Computed values

A 2D form of In3GaTe2Se2 (space group Cm, No. 8) (thickness of 2 layers) was studied in PBE+D3(BJ) (remark: doubtful), where its valence band maximum below the vacuum level equals 5.29 eV.
The (001) face of diamond cubic silicon (space group Fd-3m, No. 227) (20.4 Å film with H-terminated surfaces) was studied in GGA-PBE, where its valence band maximum below the vacuum level equals 4.75 eV.
A (11-20) slab of ordered GaAs0.5Sb0.5 (parent-cubic {110} orientation, thickness of about 8 Å, with replacement of the outermost arsenic by phosphorus) was studied in r²SCAN, where its valence band maximum below the vacuum level equals 5.02 eV.
The (11-20) face of ordered HgS0.5Se0.5 (space group P3m1, No. 156) (4.3 Å thick layer) was studied in PBE+D3, where its valence band maximum below the vacuum level equals 5.54 eV.